Calculated properties

GGA-PBEsol predicts that the (001) face of monoclinic MgTiO$_{3}$ (space group C2/m, No. 12) (12.7 Å slab) has an electron affinity of 3.66 eV.